At the derived from Berry phases for the Born charges (r2SCAN+U) level, orthorhombic Ca2MnTiO5 [#46] shows a maximum principal-axis Born charge Z* for Ti of 6.41 e.